DFT results

Q: What does DFT (r2SCAN) give for simonite (TlHgAs₃S₆)?
A: The electron density-of-states effective mass is 1.2 m_0, the electron effective density of states (Nc) at 300 K is 3.1e+19 cm^-3, the energy of the next conduction band above the lowest one is 0.00 eV, the effective mass (holes) is 2.3 m_0, the valence band DOS mass is 1.8 m_0 and the hole effective density of states (Nv) at 300 K is 6.2e+19 cm^-3.

Q: What does DFT (r2SCAN) give for orthorhombic Zr₃AlGe₅ (Amm2)?
A: The occupation n_4p per Ge atom is 2.7 and the occupied Ge 4p band center relative to the Fermi level is -3.35 eV.